First-principles data

| Crystal | Space group | Case | Theory | Result |
|---|---|---|---|---|
| ZrMg<sub>4</sub>SiO<sub>8</sub> | C2/m, No. 12 | - | MACE-MPA-0 (machine-learned potential) | bulk modulus 143 GPa |
| HfWZr<sub>2</sub>Si<sub>4</sub> | Pm, No. 6 | - | r2SCAN | density of states within about 0.2 eV of the Fermi level 0.433 states/eV per atom |
| Mg2HgSeTe2 | I-4m2 | - | MACE-MPA-0 (machine-learned potential) | lowest optical phonon at the zone centre (negative if imaginary) 29.98 cm⁻¹ |
| Mn<sub>3</sub>ZnTe<sub>4</sub> | P-3m1, No. 164 | using the CdMn<sub>3</sub>Te<sub>4</sub> cell parameters | PBEsol | net moment 1.52 μB/atom |
| CuBa<sub>2</sub>Se<sub>3</sub> | P-6, No. 174 | - | PBEsol | energy of formation -1.01 eV/atom |
| Hg<sub>3</sub>S<sub>2</sub>Se | P-3m1, No. 164 | - | PBE | lowest optical phonon at the zone centre (negative if imaginary) -114.3 cm⁻¹ |
| NiFeTe<sub>2</sub> | P-3m1, No. 164 | - | r2SCAN | density of states within about 0.2 eV of the Fermi level 0.854 states/eV per atom; mean Fermi velocity 3.194 10⁵ m/s |
| L12 ZnPt<sub>3</sub> | Pm-3m, No. 221 | - | PW91 | density of states within about 0.2 eV of the Fermi level 0.983 states/eV per atom; shear modulus (Hill average) 64.35 GPa; Young's modulus (Hill average) 175.2 GPa; elastic constant C11 262.4 GPa; elastic constant C12 183.8 GPa; elastic constant C44 89.53 GPa |